When Re$_{2}$AlSi$_{2}$ in I4/mmm, no. 139 is calculated with GGA-PBEsol, the logarithmic average phonon frequency ω$_{log}$ is 19.6 meV, the clean-limit London penetration depth is 54 nm, the intrinsic coherence length ξ$_{0}$ is 418 nm, the Fermi-surface variation of the superconducting energy gap Δ is 76 % and the λ × mean-squared phonon energy is 296 meV². When BaCdSbH in P3m1, no. 156 is calculated with r2SCAN with independent particles and r2SCAN's gap, where absorption reaches 1 per μm (remark: by direct transitions alone, 0.08 eV above the indirect gap), the optical absorption edge taken at α = 1 μm⁻¹ is 1.47 eV. When Ba$_{4}$Sb$_{5}$Br$_{2}$ in I4/mmm, no. 139 is calculated with optB86b-vdW, the E$_{form}$ is -1.22 eV atom⁻¹. We ran r2SCAN+rVV10 on Mg(SCN)$_{2}$ (magnesium dithiocyanate) in C2/m, no. 12 and found that its wavenumber of the softest optical phonon is 125 cm^-1, its max. Gamma-point phonon frequency (incl. LO/TO splitting) is 2235 cm^-1, its total width Δω of the hyperbolic spectral ranges is 218 cm^-1 and its frequency of the softest polar mode is 149 cm^-1. We ran HSE on La$_{4}$O$_{5}$Te in P$\bar{3}$m1, no. 164 and found that its high-frequency dielectric constant is 5.03, its lowest optical phonon frequency ω$_{opt}$(Γ) is 59 cm^-1 and its max. Gamma-point phonon frequency (incl. LO/TO splitting) is 528 cm^-1. When Ti$_{3}$SiC$_{2}$ (titanium carbosilicide) in P6$_{3}$/mmc, no. 194 is calculated with PBEsol, quasi-harmonic to first order, the average linear thermal expansion coefficient at 300 K (PBEsol) is 6.8 ppm/°C, the linear thermal expansivity α averaged from 300 K to 1000 K using the PBEsol functional is 8.2 ppm/°C, the average Grüneisen parameter at 300 K (PBEsol) is 1.50 and the (∂P/∂T)_V at 300 K from PBEsol is 3.93 MPa/K. As measured, it has a linear thermal expansion coefficient of 9.1 10⁻⁶/K (312 MAX phase, polycrystal, dilatometry). We ran r²SCAN on Li2Cu2ZrS4 in C2/m and found that its E$_{form}$ is -1.21 eV atom⁻¹. When Ag$_{2}$HgI$_{3}$Cl in P1, no. 1 is calculated with at 0 K, r2SCAN, the largest component of the clamped Pockels tensor is 16.15 pm/V, the n³r^S in the optimum orientation is 156.0 pm/V and the maximum clamped n³r/ε (ε along the applied field) is 18.33 pm/V. We ran r²SCAN on LaBiHI2 in P-3m1 and found that its E$_{form}$ is -1.19 eV atom⁻¹. We ran r2SCAN+rVV10 on Bi$_{2}$O$_{2}$(CN$_{2}$) in Cmce, no. 64 and found that its calculated bandgap energy is 2.11 eV. We ran r2SCAN+rVV10, from the optical spectrum on CaPtN in P4$_{2}$/mmc, no. 131 and found that its plasma frequency ω$_{p}$ of the free electrons is 4.97 eV. We ran rev-vdW-DF2 on Na$_{4}$H$_{3}$(OH) in R3m, no. 160 and found that its net spin moment is 0.00 Bohr magnetons per atom. We ran r²SCAN on ScInS$_{2}$ in R$\bar{3}$m, no. 166 and found that its high-frequency dielectric constant is 9.79. When RbNa$_{2}$B$_{3}$O$_{6}$ in Cc, no. 9 is calculated with HSE, the mean atomic volume is 13.5 Å3/atom. When Y2RuSn in Fm-3m is calculated with r²SCAN, the calculated bandgap energy is 0.00 eV. When OsSbP in Pmn2$_{1}$, no. 31 is calculated with r2SCAN, of the electrons alone, at long wavelengths, the Δn is 0.402 and the refractive index is 4.270. We ran r²SCAN on MnNiSbAs in P3m1, no. 156 and found that its mean atomic volume is 17.5 Å3/atom. When TbScTa$_{2}$O$_{8}$ in P2, no. 3 is calculated with r²SCAN, the total (electronic + ionic) dielectric constant is 23.5. We ran r2SCAN+rVV10 on CuIn$_{5}$Te$_{8}$ in P$\bar{4}$2m, no. 111 and found that its net spin moment is 0.00 Bohr magnetons per atom. When Ac$_{2}$CoAlO$_{6}$ in Fm$\bar{3}$m, no. 225 (temperature: 300) is calculated with Boltzmann equation in PET-MAD, on a structure that the potential relaxed and DFT didn't, the mean phonon thermal conductivity κ$_{ph}$ at 300 K from the Peierls-Boltzmann equation with a learned interatomic potential is 8.05 W/(m·K), the phonon thermal conductivity in the direction of highest conductivity at 300 K from Boltzmann transport calculations with an ML potential is 8.05 W/(m·K), the κ$_{L}$ along the lowest-κ direction at 300 K (MLIP, BTE) is 8.05 W/(m·K), the ratio of κ$_{L}$ along the most conductive direction to that along the least conductive at 300 K (Boltzmann transport, ML interatomic potential) is 1.00, the average lattice thermal conductivity without isotope scattering at 300 K from the Boltzmann transport equation with a machine-learned interatomic potential is 8.05 W/(m·K) and the avg. phonon linewidth/frequency (300 K, BTE, ML potential) is 2.3 %. When Ba$_{7}$B$_{16}$O$_{31}$ in C2, no. 5 is calculated with r²SCAN, the calculated density is 3.64 g/cm³ and the E$_{coh}$ is 6.56 eV atom⁻¹. We ran GGA-PBEsol on C15 Laves phase BaPd2 in Fd-3m and found that its logarithmic average phonon frequency ω$_{log}$ is 8.9 meV and its λ × mean-squared phonon energy is 14 meV². We ran HSE on RbIrSeS in P3m1, no. 156 and found that its calculated E$_{g}$^dir is 2.36 eV. We ran r²SCAN on Sr$_{8}$Al$_{12}$O$_{21}$Te$_{2}$ in Pm, no. 6 and found that its mean atomic volume is 18.5 Å3/atom.